{"compound": "LaYB₂O₆(121) surface", "space_group": "Pmn2₁, no. 31", "method": "r2SCAN meta-GGA", "surface energy [J/m²]": 0.9}
{"compound": "Ga₂ZnTi(101) surface", "space_group": "P4/mmm, no. 123", "method": "r2SCAN+rVV10", "surface energy [J/m²]": 1.8}
{"compound": "TcAgO₃(02-21) surface", "space_group": "R-3c, no. 167", "method": "r2SCAN meta-GGA", "surface energy [J/m²]": 0.9}
{"compound": "V₇TaAlGd₇O₃₂(010) surface", "space_group": "Fmm2, no. 42", "method": "r2SCAN meta-GGA", "surface energy [J/m²]": 0.6}
{"compound": "VTiC₂(001) surface", "space_group": "I4₁/amd, no. 141", "method": "r2SCAN meta-GGA", "surface energy [J/m²]": 1.5}
{"compound": "BiSrRb(103) surface", "space_group": "P4/nmm, no. 129", "method": "r2SCAN+rVV10", "surface energy [J/m²]": 0.3}
{"compound": "BiSr₂BaI₃(11-23) surface", "space_group": "P3₁21, no. 152", "method": "r2SCAN meta-GGA", "surface energy [J/m²]": 0.4}
{"compound": "AlBiTeO₆(010) surface", "space_group": "Pna2₁, no. 33", "method": "r2SCAN meta-GGA", "surface energy [J/m²]": 1.0}
{"compound": "MgZnAlO₅B(101) surface", "space_group": "Pbam, no. 55", "method": "DFT (PBEsol)", "surface energy [J/m²]": 1.2}
{"compound": "CsPa3O2N4", "space_group": "P21/m", "system": "(001) surface", "method": "r2SCAN+rVV10", "remark": "may be polar", "surface energy [J/m²]": 1.2}
{"compound": "Sc₄Ca₃O₉(10-17) surface", "space_group": "R3, no. 146", "method": "r2SCAN meta-GGA", "surface energy [J/m²]": 1.3}
{"compound": "Ac₃GeS₂(110) surface", "space_group": "I4/mmm, no. 139", "method": "r2SCAN meta-GGA", "surface energy [J/m²]": 0.6}